Relaxed structures from a DFT study of the reaction CH3CH(CH3)OH* → CH3C(CH3)OH* + H* on Mo(110) precovered with 5.3 I per nm²

They can include metastable forms and reference structures, such as a clean host or a free molecule. Learned potentials proposed many of the starting structures, and made any amorphous part.

A slab (I6Mo64), relaxed in rev-vdW-DF2 with the first 32 atoms held:
70
Lattice="10.9074 0 0 -3.6358 10.2836 0 0 0 25" pbc="T T F"
Mo 0 0 6
Mo 2.727 0 6
Mo 5.454 0 6
Mo 8.181 0 6
Mo -0.909 2.571 6
Mo 1.818 2.571 6
Mo 4.545 2.571 6
Mo 7.272 2.571 6
Mo -1.818 5.142 6
Mo 0.909 5.142 6
Mo 3.636 5.142 6
Mo 6.363 5.142 6
Mo -2.727 7.713 6
Mo 0 7.713 6
Mo 2.727 7.713 6
Mo 5.454 7.713 6
Mo 0.909 1.285 8.226
Mo 3.636 1.285 8.226
Mo 6.363 1.285 8.226
Mo 9.089 1.285 8.226
Mo 0 3.856 8.226
Mo 2.727 3.856 8.226
Mo 5.454 3.856 8.226
Mo 8.181 3.856 8.226
Mo -0.909 6.427 8.226
Mo 1.818 6.427 8.226
Mo 4.545 6.427 8.226
Mo 7.272 6.427 8.226
Mo -1.818 8.998 8.226
Mo 0.909 8.998 8.226
Mo 3.636 8.998 8.226
Mo 6.363 8.998 8.226
Mo 2.739 0.006 10.44
Mo 5.466 0.011 10.442
Mo 1.806 2.56 10.442
Mo 4.532 2.565 10.44
Mo 9.075 5.139 10.438
Mo 5.468 7.715 10.438
Mo 0.004 0.004 10.479
Mo 8.178 0 10.458
Mo -0.907 2.572 10.458
Mo 7.268 2.567 10.479
Mo 3.632 5.142 10.469
Mo 6.359 5.136 10.485
Mo 0.915 5.157 10.46
Mo -2.723 7.719 10.485
Mo 0.004 7.713 10.468
Mo 2.721 7.698 10.46
Mo 1.001 1.231 12.603
Mo 3.635 1.286 12.61
Mo 6.272 1.339 12.603
Mo 2.763 3.835 12.559
Mo -0.047 3.868 12.614
Mo 8.226 3.853 12.597
Mo -0.873 6.385 12.587
Mo 4.507 6.469 12.589
Mo 0.874 9.021 12.557
Mo 3.682 8.987 12.614
Mo 6.317 9.002 12.595
Mo 9.089 1.286 12.719
Mo 5.487 3.85 12.704
Mo 1.817 6.428 12.739
Mo 7.27 6.427 12.711
Mo -1.849 9.005 12.708
I 7.375 0.302 14.947
I -0.102 2.269 14.946
I 3.357 5.293 14.92
I 0.269 7.568 14.918
I 7.109 4.474 15.032
I 7.428 8.379 15.032
